According to DFT-r2SCAN, YAu9Zn3 (C2/m) has an Y 4d projected DOS at the Fermi level (states/eV per Y atom) of 0.77, an Au 5d projected DOS at the Fermi level (states/eV per Au atom) of 0.075 and a Zn 3d projected DOS at the Fermi level (states/eV per Zn atom) of 0.007.

At the DFT-r2SCAN level, Ra₃Re₂O₉ (radium rhenium oxide) (R-3m, rhombohedral) shows a Ra 6d projected DOS at the Fermi level (states/eV per Ra atom) of 0.038, a Re 5d projected DOS at the Fermi level (states/eV per Re atom) of 0.86 and an O 2p projected DOS at the Fermi level (states/eV per O atom) of 0.13.

At the DFT-r2SCAN level, intermetallic IrPdPt (C2/m, monoclinic) shows an Ir 5d projected DOS at the Fermi level (states/eV per Ir atom) of 1.51, a Pd 4d projected DOS at the Fermi level (states/eV per Pd atom) of 0.85 and a Pt 5d projected DOS at the Fermi level (states/eV per Pt atom) of 1.03.

According to DFT-r2SCAN, intermetallic NiIrPt₂ (Cmmm, orthorhombic) has a Ni 3d projected DOS at the Fermi level (states/eV per Ni atom) of 0.64, an Ir 5d projected DOS at the Fermi level (states/eV per Ir atom) of 1.00 and a Pt 5d projected DOS at the Fermi level (states/eV per Pt atom) of 0.56.

At the DFT-r2SCAN level, intermetallic Mg₂HfRh₄Sn (P4/mmm, tetragonal) shows a Hf 5d projected DOS at the Fermi level (states/eV per Hf atom) of 0.23, a Rh 4d projected DOS at the Fermi level (states/eV per Rh atom) of 0.30, a Sn 5s projected DOS at the Fermi level (states/eV per Sn atom) of 0.023 and a Sn 5p projected DOS at the Fermi level (states/eV per Sn atom) of 0.29.

According to DFT-r2SCAN, intermetallic VCoIrAl (F-43m, cubic) has a V 3d projected DOS at the Fermi level (states/eV per V atom) of 0.56, a Co 3d projected DOS at the Fermi level (states/eV per Co atom) of 0.19, an Ir 5d projected DOS at the Fermi level (states/eV per Ir atom) of 0.13 and an Al 3p projected DOS at the Fermi level (states/eV per Al atom) of 0.094.

At the DFT-r2SCAN level, intermetallic Mn₂Au₃Al₃ (P6₃/mcm, hexagonal) shows a Mn 3d projected DOS at the Fermi level (states/eV per Mn atom) of 0.29, an Au 5d projected DOS at the Fermi level (states/eV per Au atom) of 0.051 and an Al 3p projected DOS at the Fermi level (states/eV per Al atom) of 0.29.

According to DFT-r2SCAN, Ta₃FeAl₂C (tantalum iron aluminum carbide) (Fd-3m, cubic) has a Ta 5d projected DOS at the Fermi level (states/eV per Ta atom) of 0.25, a Fe 3d projected DOS at the Fermi level (states/eV per Fe atom) of 0.58, an Al 3p projected DOS at the Fermi level (states/eV per Al atom) of 0.068 and a C 2p projected DOS at the Fermi level (states/eV per C atom) of 0.067.

According to DFT-r2SCAN, intermetallic ScTi₃Ir₄ (P4/mmm, tetragonal) has a Sc 3d projected DOS at the Fermi level (states/eV per Sc atom) of 0.84, a Ti 3d projected DOS at the Fermi level (states/eV per Ti atom) of 1.23 and an Ir 5d projected DOS at the Fermi level (states/eV per Ir atom) of 0.34.

According to DFT-r2SCAN, TiTa₂B₂ (titanium tantalum boride) (P4/mbm, tetragonal) has a Ti 3d projected DOS at the Fermi level (states/eV per Ti atom) of 1.08, a Ta 5d projected DOS at the Fermi level (states/eV per Ta atom) of 0.66 and a B 2p projected DOS at the Fermi level (states/eV per B atom) of 0.12.

According to DFT-r2SCAN, Cr₅Te₄Se₄ (C2/m, monoclinic) has a Cr 3d projected DOS at the Fermi level (states/eV per Cr atom) of 0.25, a Te 5s projected DOS at the Fermi level (states/eV per Te atom) of 0.012, a Te 5p projected DOS at the Fermi level (states/eV per Te atom) of 0.48 and a Se 4p projected DOS at the Fermi level (states/eV per Se atom) of 0.30.

According to DFT-r2SCAN, HfNi9Si2 (P4/mmm) has a Hf 5d projected DOS at the Fermi level (states/eV per Hf atom) of 0.062, a Ni 3d projected DOS at the Fermi level (states/eV per Ni atom) of 0.45 and a Si 3p projected DOS at the Fermi level (states/eV per Si atom) of 0.13.